At the r²SCAN level, the scandium iron tin boride Sc₂Fe₅SnB₂ (space group P4/mbm) shows a states at Fermi level with spin-orbit coupling of 0.65 per eV per atom. At the r²SCAN level, the lanthanum rhodium gold nitride La₈Rh₃Au₃N (space group R-3m) shows a states at Fermi level with spin-orbit coupling of 0.57 per eV per atom. At the r²SCAN level, HoAuSn intermetallic (space group P6₃mc) shows a states at Fermi level with spin-orbit coupling of 0.12 per eV per atom. At the r²SCAN level, ordered CaRh₂Sb₁.₅As₀.₅ (space group P-4m2) shows a states at Fermi level with spin-orbit coupling of 0.55 per eV per atom. According to r²SCAN, Nb₁₂RuAu₃ intermetallic (space group Pmmm) has a states at Fermi level with spin-orbit coupling of 1.11 per eV per atom. At the r²SCAN level, TiRhAu intermetallic (space group Cmcm) shows a states at Fermi level with spin-orbit coupling of 0.58 per eV per atom. According to r²SCAN, ThNi5 (space group P6/mmm) has a states at Fermi level with spin-orbit coupling of 0.78 per eV per atom. At the r²SCAN level, SrMgAgAu intermetallic (space group R3m) shows a states at Fermi level with spin-orbit coupling of 0.43 per eV per atom.